Compound  Symmetry  Method  Remark  Formation energy referenced to the Fm-3m phases of CaF2 and MgF2 [meV per atom]
CaMgF4  P4/mmm  MACE-MPA-0 (machine-learned potential)  doubtful: the cell and its end members may not have kept one structure  49.70
Ca3MgF8  Pm-3m, no. 221  vdW-DF-cx  doubtful: the cell and its end members may not have kept one structure  24.70